Simulation summary

| formula | space group | theory | second-order elastic constant C11 [GPa] | second-order elastic constant C12 [GPa] | second-order elastic constant C13 [GPa] | second-order elastic constant C22 [GPa] | second-order elastic constant C23 [GPa] | second-order elastic constant C33 [GPa] |
|---|---|---|---|---|---|---|---|---|
| Gd2Ni3Si5 | Ibam, no. 72 | r²SCAN | 241 | 105 | 91.6 | 231 | 89.0 | 223 |